We ran optB88-vdW//rev-vdW-DF2 on the reaction Ru(Me-amd)(CO)2* → Ru(Me-amd)(CO)* + CO* on Ru(0001) (Me-amd: N,N'-dimethylacetamidinate) (remark: the same calculation in rev-vdW-DF2 missed its lab check) and found that its Ea from the adsorbed reactant is 0.45 eV.